compound  symmetry  method  remark  enthalpy of mixing ΔH_mix with respect to pure C2221 selenium and C2221 sulfur [meV/atom]
S7Se  P1, no. 1  HSE03  doubtful: it includes the strain energy of another functional's geometry  9.322
S5Se3  P1, no. 1  DFT (LDA)  doubtful: it includes the strain energy of another functional's geometry  31.74